Simulation summary

* Ta5Ru (No. 12): GGA-PBEsol Debye temperature (elastic) 307.2 K
* NaLi2BrI2 (No. 139), at 3 GPa: GGA-PBEsol volume 23 Å3/atom
* CrPtS2 (R-3m): HSE (remark: doubtful: it relaxed to a cell whose proportions differ from the given one's by over 8%) volume 18 Å3/atom
* Au3Ag2 (No. 12), -2.4% isotropic strain within the (001) plane: GGA-PBEsol frequency of the lowest Γ-point optical mode (negative values denote imaginary frequencies) 55.06 cm⁻¹
* TiTa2Nb3N6 (No. 156): r²SCAN volume 11 Å3/atom
* BaInGaTe4 (No. 111): r²SCAN ΔEf -1.0 eV/atom
* AgSn2Sb (No. 166): r²SCAN calculated bandgap 0.0 eV
* InGa5P3Sb3 (No. 156): PET-OMat-S (machine-learned potential) incompressibility 51 GPa
* ScInN2 (I41/amd), at 7.5 GPa: mBJ calculated bandgap 2.5 eV
* Y3GaAlN5 (No. 107): PET-OMat-S (machine-learned potential) frequency of the lowest Γ-point optical mode (negative values denote imaginary frequencies) -278.8 cm⁻¹
* MgZnGe2O6 (No. 15): GGA-PBEsol calculated bandgap 2.4 eV
* GaIn4As3Bi2 (No. 160): GGA-PBEsol frequency of the lowest Γ-point optical mode (negative values denote imaginary frequencies) 19.79 cm⁻¹
* ZnPbF6 (No. 148): SOGGA (remark: without LO-TO splitting) top zone-centre optical mode 522 cm⁻¹
* RuRh4Co5 (No. 123): PBEsol+SOC total magnetic moment per atom 1.4 μB per atom
* FeAl (No. 221): HSE ΔEf 0.3 eV/atom [observed: formation enthalpy -50 kJ/mol (B2)]
* LiYPtSi (No. 216): vdW-DF-cx (remark: without LO-TO splitting) top zone-centre optical mode 373 cm⁻¹